Formula & System & Theory & Nearest-neighbor Pd-Al distance (charge state +2) [Å] & Nearest-neighbor Pd-P distance (charge state +1) [Å] \\
\hline
cubic AlP & interstitial Pd atom (Pd$_{\mathrm{i}}$) & DD-RSH-CAM & 2.55 & 2.41 \\